Calculated properties

With PBEsol ΔSCF on r2SCAN geometries, we obtain for a Hf atom (bonded to 5 O at 1.94 to 2.27 Å and 1 F at 2.20 Å; bonded to the added F; 3.0 Å into the monoclinic HfO2(010) from the electrode's outer plane) at F on O's site (2.0 Å into the monoclinic HfO2(010) from the electrode's outer plane) in a stack of TiN(001)/m-HfO₂(010)/TiN(001) stack with 3.7 extra O atoms per nm² (remark: atoms' shifts narrowly missed their lab check; one small model of the interface; a final state screened by an electron from the metal, up to 1 eV under the poorly screened one; the oxide's binding energies are probably too high) a Hf 4f binding energy relative to gas-phase HfF₄ (solid referenced to the Fermi level, gas to the vacuum level) of -8.42 eV.